{"compound": "Ag₃Po₂ (001)", "space_group": "Immm", "method": "RPBE", "S adsorption energy (RPBE) [eV]": 0.51}